According to DFT-r2SCAN, B3Rh7Zn5 (Pmma) has a mean Bader charge (Rh) of -0.39 e, a mean Bader charge (Zn) of 0.48 e and a mean Bader charge (B) of 0.13 e.
At the DFT-HSE06 level, Ca2MnO3 (Immm) shows a theoretical least direct gap of 4.31 eV.